Computed values

Calculations on tetragonal Zn3Si2As6H4 in I-42d, tetragonal with r2SCANh yield a ΔE_f of -0.16 eV per atom.